1. a-SiO2 (4.1 OH/nm²), HfCl4 adsorbed on a full inhibitor layer of dichlorodimethylsilane (bound by SiMe2Cl2 + H* → SiC2H6Cl* + HCl; 2.8 per nm²), 1.45 nm² periodic slab model: HSE06-D3(BJ)//r2SCAN+rVV10 (remark: not checked against measurements; one patch of a glass that a learned potential made; the slab has a lower form) molecular E_ads, negative for exothermic adsorption -0.62 eV